Simulation summary

Formula & Symmetry & System & Functional & Remark & Result \\
\hline
pyrite-type lithium superoxide & - & (001) surface, film thickness 9.6 Å & r2SCAN meta-GGA & - & average nearest-neighbor distance ⟨dNN⟩ 1.555 angstrom; z_max − z_min of the slab's atomic positions 6.868 angstrom \\
cubic NaO4Pt3 & Pm-3n, #223 & Mn_Pt, 1 in every 12 substituted & BEEF-vdW & - & substitution energy -2.63 eV \\
tetragonal CsF2 & I4/mmm, #139 & (001) surface, film thickness 10.7 Å & HSE06 hybrid DFT & doubtful: it includes the strain energy of another functional's geometry & surface energy γ 0.13 J/m^2 \\
monoclinic Fe8MnPt3 & P2/m, #10 & Pb_Pt (next to 11 Fe and 1 Mn), 1 in every 6 substituted & DFT (PBEsol) & not the ground state & unit-cell edge length a 5.185 angstrom; b-axis lattice constant 3.784 angstrom; lattice parameter c 8.203 angstrom; ⟨dNN⟩ (dopant site, 12-fold coordination) 2.675 angstrom; ΔV_atom/V_atom 1.836 % \\
Mo3S2Se4 & - & neutral Va_Mo (next to 1 S and 5 Se) in a sheet, 27-atom simulation cell & DFT-LDA & doubtful & VBM depth below vacuum 5.12 eV \\
NiAs-type magnesium telluride & P63/mmc, #194 & In_Mg, 1 in every 24 substituted & r2SCAN meta-GGA & - & unit-cell edge length a 4.216 angstrom; lattice parameter c 6.899 angstrom; ⟨dNN⟩ (dopant site, 6-fold coordination) 3.058 angstrom; ΔV_atom/V_atom 0.865 % \\
tetragonal AlCo3Ge4Y2 & P-4m2, #115 & - & PBEsol+DMFT & - & largest screened d-shell local moment in the paramagnetic phase 0.401 μ_B; instantaneous d-shell moment (maximum over sites) 1.455 μ_B \\
orthorhombic Ge2O8SiTi & Pmmm, #47 & - & SevenNet-0 (machine-learned potential) & - & transverse wave speed cT in a polycrystalline solid 4.964 km s⁻¹; elastic Debye temperature θD 774.8 K \\
tetragonal Be2N2Sr & I4/mcm, #140 & (100) surface, film thickness 8.4 Å & r2SCAN meta-GGA & - & surface energy γ 2.22 J/m^2 \\
SrTe2 & I4/mcm & (100) surface, 10.4 Å film & r2SCAN meta-GGA & - & VBM depth below vacuum 5.00 eV \\
CdZn7S7Se & P3m1 & Br substituting for Se, 1 in 4 & r2SCAN meta-GGA & - & substitution energy 0.88 eV \\
monoclinic Cu2HfSe2Te & C2/m, #12 & - & PET-OMat-S (machine-learned potential) & without LO-TO splitting & highest Γ-point phonon frequency 237 cm⁻¹ \\
CoNi2Te2 & Ibam & - & r²SCAN+rVV10 & - & E_f -0.04 eV/atom \\
Hf3In2PdPt2Zn & - & thin film exposing the (010) face, thickness ≈ 13 Å, indexed as {10-10} in the underlying hexagonal cell, Al substituted for the outermost In & HSE06 hybrid DFT & - & work function 4.20 eV \\
cubic GeO5Sr3 & P-43m, #215 & neutral Va_Sr, 36-atom simulation cell & HSE06 hybrid DFT & - & calculated widest band gap in the vicinity of the Fermi level 2.062 eV; calculated HOMO-LUMO energy gap ΔEHL 1.798 eV; total spin moment ms of the cell 2 μ_B; maximum spin magnetic moment on a single atom 0.923 μ_B \\
tetragonal Al2MnPd & P4/mmm, #123 & - & r2SCAN meta-GGA & - & N(E) within ~0.2 eV of EF 0.446 states/eV per atom; avg. Fermi velocity vF 5.025 10⁵ m/s; electron spin polarization in an energy window around EF 12.76 %; maximum spin magnetic moment on a single atom 2.813 μ_B \\